PBEsol (partly with r2SCAN force constants) + T-matrix and Boltzmann transport predicts that Cd on In's site in zinc-blende InP [F-43m] (charge -1, no free-carrier scattering, 1e20 defects/cm³) (remark: the same calculation in r2SCAN missed its lab check on dopants that give free carriers; the defect's scattering is probably a little low) has a relative lowering of the 300 K lattice thermal conductivity of 26 % and a defect-induced thermal resistivity at 300 K of 6.7 m K/kW.
PBEsol (partly with r2SCAN force constants) + T-matrix and Boltzmann transport predicts that a Zr dopant on a Si site (Zr<sub>Si</sub>) in zinc-blende GeSi (ordered host, charge-neutral defect with zirconium relaxed off-center, defect density 1E20/cm³) (remark: the same calculation in r2SCAN missed its lab check; from a small supercell, whose images affect the defect strongly; the real, disordered material conducts heat much less well) has a relative lowering of the 300 K lattice thermal conductivity of 70 % and a defect-induced thermal resistivity at 300 K of 21 m K/kW.
PBEsol (partly with r2SCAN force constants) + T-matrix and Boltzmann transport gives a B interstitial (B<sub>i</sub>) in diamond-cubic Ge (1×10²⁰ cm⁻³ of defects in the +1 charge state, neglecting phonon-carrier scattering) (remark: the same calculation in r2SCAN missed its lab check on dopants that give free carriers; from a small supercell, whose images affect the defect strongly; the host's gap nearly or wholly closes in this functional; the force constants are rough) a relative lowering of the 300 K lattice thermal conductivity of 29 % and a defect-induced thermal resistivity at 300 K of 8.2 m K/kW.
PBEsol (partly with r2SCAN force constants) + T-matrix and Boltzmann transport gives a Sb dopant on an As site (Sb<sub>As</sub>) in B3 AlAs (N<sub>defect</sub> = 1E+20 cm-3, zero defect charge) (remark: the same calculation in r2SCAN missed its lab check) a relative lowering of the 300 K lattice thermal conductivity of 40 % and a defect-induced thermal resistivity at 300 K of 9.5 m K/kW.
PBEsol (partly with r2SCAN force constants) + T-matrix and Boltzmann transport gives a Li interstitial (Li<sub>i</sub>) in monoclinic Ga<sub>2</sub>O<sub>3</sub> (direction-averaged, q = +1, n<sub>def</sub> = 1e20 cm⁻³, carrier-phonon scattering not included) (remark: the same calculation in r2SCAN missed its lab check on dopants that give free carriers; the defect's scattering is probably a little low; probably a little high, from the phonon mesh) a relative lowering of the 300 K lattice thermal conductivity of 13 % and a defect-induced thermal resistivity at 300 K of 8.8 m K/kW.
r2SCAN + T-matrix and Boltzmann transport predicts that a Li interstitial (Li<sub>i</sub>) in ZB InAs (1×10²⁰ cm⁻³ of defects in the +1 charge state, neglecting phonon-carrier scattering) (remark: this method missed its lab check on dopants that give free carriers; the defect's scattering is probably a little low; the host's gap nearly or wholly closes in this functional) has a relative lowering of the 300 K lattice thermal conductivity of 18 % and a defect-induced thermal resistivity at 300 K of 9.1 m K/kW.
PBEsol (partly with r2SCAN force constants) + T-matrix and Boltzmann transport predicts that a Sr dopant on a Si site (Sr<sub>Si</sub>) in 3C-SiC [#216] (defect density 1e20 cm-3, +2 charge state, 2 unpaired spins, electron-phonon scattering not included) (remark: the same calculation in r2SCAN missed its lab check on dopants that give free carriers; the defect's scattering is probably a little low; leaves out scattering by the defect's spin or reorientation; may not be converged in the phonon mesh; from a small supercell, whose images affect the defect strongly) has a relative lowering of the 300 K lattice thermal conductivity of 75 % and a defect-induced thermal resistivity at 300 K of 6.2 m K/kW.
PBEsol (partly with r2SCAN force constants) + T-matrix and Boltzmann transport predicts that Mn on Al's site in α-Al2O3 [R-3c] (charge -1, 5 unpaired electrons, no free-carrier scattering, 1e20 defects/cm³, averaged over directions) (remark: the same calculation in r2SCAN missed its lab check on dopants that give free carriers; the defect's scattering is probably a little low; leaves out scattering by the defect's spin or reorientation) has a relative lowering of the 300 K lattice thermal conductivity of 19 % and a defect-induced thermal resistivity at 300 K of 6.2 m K/kW.
PBEsol (partly with r2SCAN force constants) + T-matrix and Boltzmann transport gives a Mn dopant on an Al site (Mn<sub>Al</sub>) in wurtzite AlN [#186] (neutral defect with 4 unpaired electrons, concentration 1 × 10²⁰ cm⁻³, directionally averaged) (remark: the same calculation in r2SCAN missed its lab check; leaves out scattering by the defect's spin or reorientation; sensitive to a small gap between the defect's levels) a relative lowering of the 300 K lattice thermal conductivity of 60 % and a defect-induced thermal resistivity at 300 K of 4.8 m K/kW.
r2SCAN + T-matrix and Boltzmann transport gives a Cu interstitial (Cu<sub>i</sub>) in c-Si (1×10²⁰ cm⁻³ of defects in the +1 charge state, neglecting phonon-carrier scattering) (remark: this method missed its lab check on dopants that give free carriers; rough, as an atom is too loosely held to be harmonic) a relative lowering of the 300 K lattice thermal conductivity of 50 % and a defect-induced thermal resistivity at 300 K of 6.1 m K/kW.
PBEsol (partly with r2SCAN force constants) + T-matrix and Boltzmann transport predicts that a Li interstitial (Li<sub>i</sub>) in B1 MgO (1×10²⁰ cm⁻³ of defects in the +1 charge state, neglecting phonon-carrier scattering) (remark: the same calculation in r2SCAN missed its lab check on dopants that give free carriers; the defect's scattering is probably a little low) has a relative lowering of the 300 K lattice thermal conductivity of 23 % and a defect-induced thermal resistivity at 300 K of 5.4 m K/kW.
r2SCAN + T-matrix and Boltzmann transport gives a Hf dopant on an In site (Hf<sub>In</sub>) in rhombohedral ZnInGaO<sub>4</sub> [#160] (ordered structure, charge state +1, phonon-carrier scattering neglected, defect concentration 1×10²⁰ cm⁻³, directionally averaged) (remark: this method missed its lab check on dopants that give free carriers; the defect's scattering is probably a little low; the real, disordered material conducts heat much less well; probably a little high, from the phonon mesh) a relative lowering of the 300 K lattice thermal conductivity of 12 % and a defect-induced thermal resistivity at 300 K of 5.5 m K/kW.
r2SCAN + T-matrix and Boltzmann transport gives an Al dopant on a Ga site (Al<sub>Ga</sub>) in GaSb-I (N<sub>defect</sub> = 1E+20 cm-3, zero defect charge) (remark: this method missed its lab check) a relative lowering of the 300 K lattice thermal conductivity of 10 % and a defect-induced thermal resistivity at 300 K of 3.2 m K/kW.
r2SCAN + T-matrix and Boltzmann transport gives Bi at a substitutional site (Bi<sub>C</sub>) in diamond (C) (1×10²⁰ cm⁻³ of defects in the +1 charge state, neglecting phonon-carrier scattering) (remark: this method missed its lab check on dopants that give free carriers) a relative lowering of the 300 K lattice thermal conductivity of 83 % and a defect-induced thermal resistivity at 300 K of 2.1 m K/kW.
r2SCAN + T-matrix and Boltzmann transport gives a Zn dopant on a Si site (Zn<sub>Si</sub>) in beta-Si<sub>3</sub>N<sub>4</sub> (direction-averaged, q = -2, n<sub>def</sub> = 1e20 cm⁻³, carrier-phonon scattering not included) (remark: this method missed its lab check on dopants that give free carriers; the defect's scattering is probably a little low; may not be converged in the phonon mesh; this method makes the pure crystal's conductivity far too high; a defect's relative effect may be much too large) a relative lowering of the 300 K lattice thermal conductivity of 62 %.
r2SCAN + T-matrix and Boltzmann transport gives As on P's site in zinc-blende GaP [F-43m] (neutral, 1e20 defects/cm³) (remark: this method missed its lab check) a relative lowering of the 300 K lattice thermal conductivity of 36 % and a defect-induced thermal resistivity at 300 K of 5.4 m K/kW.